First-principles data

clean Si(001)-2×1, reaction GaCH3(g) → GaCH3* (adsorption of a growth species), 2.36 nm² cell; rev-vdW-DF2//r2SCAN+rVV10 (remark: not checked against measurements); adsorption energy Ead (more negative means stronger binding): -2.14 eV